First-principles data

## In5P3Sb2 (space group C2), (100) surface, 14.5 Å film
DFT-HSE06 results
ionization potential (IP): 4.59 eV